Computed values

α-bismuth tantalate; DFT-HSE06; magnetic moment 0.0 μ_B/atom
LaScSiH [#139]; DFT-r2SCAN; ρ 4.48 g/cm3; formation energy with respect to competing phases 34 meV/atom; atomisation energy per atom 4.48 eV atom⁻¹; total density of states (TDOS) at E$_{F}$ 0.31 per eV per atom
CaNiAl4 [Cmcm]; DFT-r2SCAN; electron-phonon resistivity at 300 K 13 μΩ·cm
Hg$_{4}$(BF$_{4}$)F [#8]; optB86b-vdW; average volume per atom 20 Å³ per atom
Y$_{2}$PtSe$_{2}$ [#166]; r²SCAN+rVV10; ρ 6.38 g/cm3; formation energy with respect to competing phases 388 meV/atom; atomisation energy per atom 5.54 eV atom⁻¹
RbGaBr$_{3}$ [#14]; DFT-HSE06; theoretical E$_{g}$^dir 4.45 eV
NbBO$_{4}$ [#141]; r²SCAN, of the electrons alone, at long wavelengths; real part of the refractive index 2.338; birefringence Δn 0.013
Zr$_{4}$TlC$_{3}$ [#166]; DFT-r2SCAN; average volume per atom 16 Å³ per atom
ZrBeSb [#194]; DFT-r2SCAN; magnetic moment 0.0 μ_B/atom
RuOsB$_{2}$ [#44]; DFT-r2SCAN; average volume per atom 10 Å³ per atom
SrHg3Bi [P1], no spin; DFT-r2SCAN; ρ 10.01 g/cm3; atomisation energy per atom 1.48 eV atom⁻¹; total density of states (TDOS) at E$_{F}$ 0.20 per eV per atom
Li$_{4}$AlH$_{3}$O$_{2}$ [#166], start: r²SCAN; GW (G₀W₀@r²SCAN); theoretical band-gap energy 6.2 eV
Rb$_{3}$NbO$_{4}$ [#31]; DFT-r2SCAN; electronic dielectric constant 2.47; minimum optical phonon frequency at q = 0 35 cm-1; highest optical phonon frequency for q → 0 including the nonanalytic term 812 cm-1; mean polar phonon frequency 132 cm-1
LaCuAl$_{4}$Ge$_{2}$ [#123]; DFT-PBEsol; theoretical band-gap energy 0.0 eV
GaSCl [Pnnm]; r²SCAN+D4; ρ 3.18 g/cm3; formation energy with respect to competing phases -28 meV/atom
GaAlBr4 [Pnna]; r²SCAN+D4; average volume per atom 32 Å³ per atom